DFT results

r2SCAN with independent particles and HSE06's gap, where absorption reaches 1 per μm gives potassium tetrachromate [C2] (gap: HSE06, wavelength: 589, thickness: 500) a photon energy at which absorption reaches 1 per μm of 3.64 eV.
r2SCAN+rVV10 with independent particles and HSE06's gap, where absorption reaches 1 per μm predicts that K2NiI6 [P4/mnc] (gap: HSE06, wavelength: 589, thickness: 500) (remark: by direct transitions alone, 0.28 eV above the indirect gap) has a photon energy at which absorption reaches 1 per μm of 0.74 eV.
r2SCAN+rVV10 with independent particles and HSE06's gap, where absorption reaches 1 per μm predicts that NiSe6I2 [P-1] (gap: HSE06, wavelength: 589, thickness: 500) (remark: by direct transitions alone, 0.04 eV above the indirect gap) has a photon energy at which absorption reaches 1 per μm of 1.46 eV.
r2SCAN with independent particles and HSE06's gap, where absorption reaches 1 per μm gives LiLaB2O5 [C222_1] (gap: HSE06, wavelength: 589, thickness: 500) (remark: by direct transitions alone, 0.24 eV above the indirect gap) a photon energy at which absorption reaches 1 per μm of 7.12 eV.
r2SCAN with independent particles and HSE06's gap, where absorption reaches 1 per μm predicts that NbSCl [R3m] (gap: HSE06, wavelength: 589, thickness: 500) (remark: by direct transitions alone, 0.02 eV above the indirect gap) has a photon energy at which absorption reaches 1 per μm of 1.17 eV.
r2SCAN+rVV10 with independent particles and HSE06's gap, where absorption reaches 1 per μm predicts that K2AgAuCl6 [C2/m] (gap: HSE06, wavelength: 589, thickness: 500) (remark: by direct transitions alone, 0.10 eV above the indirect gap) has a photon energy at which absorption reaches 1 per μm of 1.11 eV.
r2SCAN with independent particles and HSE06's gap, where absorption reaches 1 per μm predicts that LuBiO3 [Pnma] (gap: HSE06, wavelength: 589, thickness: 500) has a photon energy at which absorption reaches 1 per μm of 4.28 eV.
r2SCAN with independent particles and HSE06's gap, where absorption reaches 1 per μm predicts that EuSO4 [I41/a] (gap: HSE06, wavelength: 589, thickness: 500) has a photon energy at which absorption reaches 1 per μm of 4.44 eV.